Compound; Case; Method; Quadrupole coupling constant C_Q(²⁷Al) [MHz]; Local spin population from Voronoi analysis [electrons]
Al1 N1; Ti–Ge defect pair (TiAl–GeAl), charge -1, spin 1/2, about Cs symmetry, nucleus: Al with 4 N at 1.88 to 1.90 Å, 3.05 Å from the atom with the most spin, mean of 2 alike; DD-PBE0 on HSE06 geometries; 2.33; 0.007
α-Al2O3; Nb dopant on an Al site (NbAl), charge -1, spin 3/2, about C3 symmetry, nucleus: Al with 6 O at 1.84 to 2.01 Å, 3.52 Å from the atom with the most spin, mean of 3 alike; PBEsol on HSE06 geometries; -6.87; 0.006